DFT results

[r2SCAN] PtTe (space group P63/mmc), lattice parameters set to MgTe values: density of states within about 0.2 eV of the Fermi level = 0.661 states/eV per atom, mean Fermi velocity = 5.223 10⁵ m/s
[r2SCAN] Mg3Lu4Al (space group P4/mmm), -1.2% biaxial strain in the (001) plane: density of states within about 0.2 eV of the Fermi level = 0.733 states/eV per atom, energy relative to the unstrained cell = 1.420 meV/atom, mean in-plane stress, positive in tension = -0.639 GPa
[PBEsol] Ti3FeAl4 (space group P4/mmm), on the lattice of Mn3FeAl4: density of states within about 0.2 eV of the Fermi level = 0.841 states/eV per atom
[MS0] ScPdCu3Ni (space group R3m): density of states within about 0.2 eV of the Fermi level = 0.399 states/eV per atom